crystal & space group & functional & theoretical E_gap [eV] \\
\hline
Ca2Pd2In & C2/c, No. 15 & r²SCAN & 0.00 \\